First-principles data

2H-MoSe₂, Co_{Mo}; r2SCAN+rVV10 with HSE06 band edges (remark: such peaks were too low in GaN; this method missed its lab check on levels); luminescence band maximum for radiative capture of a hole by the defect with charge -2 0.98 eV
MgZnO₂ (Pmc2₁, No. 26), Re_{Mg}, alloy with ordered site occupancies; r2SCAN with HSE06 band edges (remark: an unsure finite-size correction; such peaks were too low in GaN); luminescence band maximum for radiative capture of a hole by the defect with charge +2 1.04 eV